When a substitutional Nb impurity at the Ge site (Nb<sub>Ge</sub>) in alpha-GeTe (1 in 27) is calculated with HSE06, the calculated largest E<sub>g</sub> near the Fermi energy is 0.748 eV, the calculated gap between the highest occupied and lowest unoccupied levels is 0.748 eV, the net spin magnetic moment per cell is 3 μB and the maximum local spin moment is 2.132 μB. When undoped GeTe (R3m) is measured, the optical gap is 0.8 eV (crystalline, approximate absorption edge, probably Burstein-shifted above the true gap).
When Bi substituting for Ge in Pt2Ge (space group I4/mmm) (1 in 8) is calculated with r²SCAN+SOC, the mean density of states in a window of roughly ±0.4 eV centred on E<sub>F</sub> is 0.281 states/eV per atom.
We ran LDA on Sr2SbNO3 (space group Cmcm) and found that its calculated energy band gap is 0.49 eV.
We ran HSE06 on Cd<sub>2</sub>Mg<sub>2</sub>S<sub>3</sub>Se (space group Pmmm, #47) and found that its V/N is 19.8 Å³ per atom.
We ran PBEsol on an AlAu<sub>2</sub>(110) slab (space group Fm-3m, #225) (17.0 Å film) and found that its workfunction is 4.68 eV.
When CuCeOS (space group P4/nmm, #129) is calculated with SOGGA, the calculated energy band gap is 0.00 eV.
When Co<sub>2</sub>SrP<sub>4</sub> (space group I4/mmm, #139) is calculated with PBEsol, the mean density of states in a window of roughly ±0.4 eV centred on E<sub>F</sub> is 0.539 states/eV per atom.
When a neutral P vacancy (site 1 of 4) in In7GaP4As4 (space group R3m) (48-atom cell) is calculated with r2SCAN (remark: doubtful), the net spin magnetic moment per cell is 0.977 μB.
We ran SevenNet-l3i5 (machine-learned potential) on CoZr<sub>2</sub>Si (space group Pmc2<sub>1</sub>, #26) and found that its bulk modulus K is 147 GPa.
When a TlAsTe<sub>2</sub>(11-20) slab (space group R3m, #160) (8.3 Å film) is calculated with HSE06, the electron affinity (EA) is 3.55 eV.
When a Hf<sub>4</sub>CN(100) slab (space group I4<sub>1</sub>md, #109) (11.3 Å film) is calculated with r2SCAN, the specific surface energy is 2.42 J m⁻².
We ran HSE06 on a neutral Zn antisite on the Au site (Zn<sub>Au</sub>) (14-fold site) in Zn<sub>6</sub>Au<sub>6</sub>Ca (space group P6/mmm, #191) (39-atom cell) and found that its mean density of states in a window of roughly ±0.4 eV centred on E<sub>F</sub> is 0.286 states/eV per atom.